{"formula": "C14H10N2Se", "sg": "C2/c", "xc": "r2SCAN + SOC", "spin-orbit-induced spin splitting in the valence band [meV]": 0.00, "spin-splitting coefficient α_VB [eV Å]": 0.00, "conduction-electron spin splitting [meV]": 0.00, "spin-splitting parameter α of the conduction band [eV Å]": 0.00}
{"formula": "Ag2BeGeO4", "sg": "I-4", "xc": "r2SCAN + SOC", "spin-orbit-induced spin splitting in the valence band [meV]": 32, "conduction-electron spin splitting [meV]": 0.00}
{"formula": "C6H9NO5S", "sg": "P21", "xc": "r2SCAN + SOC", "spin-orbit-induced spin splitting in the valence band [meV]": 0.00, "conduction-electron spin splitting [meV]": 0.00}
{"formula": "CdCaF4", "sg": "P4/mmm", "xc": "r2SCAN + SOC", "spin-orbit-induced spin splitting in the valence band [meV]": 0.00, "spin-splitting coefficient α_VB [eV Å]": 0.00, "conduction-electron spin splitting [meV]": 0.00, "spin-splitting parameter α of the conduction band [eV Å]": 0.00}
{"formula": "C3H4Cl2N4O4", "sg": "Cc", "xc": "r2SCAN + SOC", "spin-orbit-induced spin splitting in the valence band [meV]": 0.00, "conduction-electron spin splitting [meV]": 0.00}
{"formula": "C16H24MgN2O8", "sg": "P-1", "xc": "r2SCAN + SOC", "spin-orbit-induced spin splitting in the valence band [meV]": 0.00, "spin-splitting coefficient α_VB [eV Å]": 0.00, "conduction-electron spin splitting [meV]": 0.00, "spin-splitting parameter α of the conduction band [eV Å]": 0.00}
{"formula": "BiSrNa", "sg": "P-62m", "xc": "r2SCAN + SOC", "spin-orbit-induced spin splitting in the valence band [meV]": 0.00, "conduction-electron spin splitting [meV]": 0.00}
{"formula": "FrBrCl3", "sg": "P1", "xc": "r2SCAN + SOC", "spin-orbit-induced spin splitting in the valence band [meV]": 7, "spin-splitting coefficient α_VB [eV Å]": 0.07, "conduction-electron spin splitting [meV]": 19}